compound; symmetry; system; theory; E_vac − E_VBM [eV]
In2Co3O8; No. 12; (110) slab, 4.9 Å film; r²SCAN; 5.56
TlLi2Cl3; No. 71; (010) slab, 7.7 Å film; r2SCAN+SOC; 6.51
cobalt phosphosulfide (CoPS); No. 14; (100) slab, 10.7 Å film; HSE06; 5.58
Rb2TeBr4I2; I4/m; (101) surface, 19.1 Å film; HSE06; 6.33
TiCs2ClBr5; No. 107; (100) slab, 7.5 Å film; LDA; 6.63
K4MgCdSn2; P-6m2; (11-20) surface, 10.4 Å film; HSE06; 3.02
Al2NP; Pmc21; (110) surface, 12.0 Å film; HISS; 6.02
Cd2MgSTe2; No. 8; (010) slab, 4.4 Å film; HISS+SOC; 6.53